- ZnCl2, 2D form, isotropic in-plane strain of -1%: revPBE+D3(BJ) softest optical mode frequency at q = 0 (negative if unstable) 120.3 1/cm